First-principles data

Ba3Lu4O9 (R3), +1.5% shear strain between [1-100] and [0001] by r²SCAN -> total energy per atom referenced to zero strain 0.504 meV/atom, shear component of the stress tensor 0.665 GPa
Co3GeIn2 (Cmmm) by r2SCAN+rVV10 -> formation energy from the elements 0.15 eV per atom